## Be3PbS3Se (P3m1)
HSE06 results
computed band gap: 0.69 eV

## CoSb2 (I4/mcm)
LDA (VWN) results
density of states within about 0.2 eV of the Fermi level: 0.856 states/eV per atom

## Mg2SiTe4 (I-42m, No. 121)
PBEsol results
mean electron effective mass: 0.62 m_e

## ordered In0.6Al0.4Sb0.2As0.8 (R3m, No. 160)
PBEsol results
remark: doubtful: two programs disagree under PBEsol
lattice thermal conductivity along the c axis at 300 K: 3.667 W/(m K)

## CsNaZn2P2 (P4mm)
PBEsol results
mean electron effective mass: 0.12 m_e

## chalcopyrite AgAlTe2, pressurized to 2 GPa
HSE06 results
computed smallest direct gap: 2.237 eV
experimental value: AgAlTe2 (chalcopyrite, I-42d) at ambient pressure: band gap 2.27 eV (300 K)

## ordered Sr0.5Ca0.5O (Pnma, No. 62)
PBEsol results
formation energy: -2.82 eV/atom

## ordered Na0.5Li0.5VS2 (P-3m1, No. 164)
TASK results
mean electron effective mass: 0.90 m_e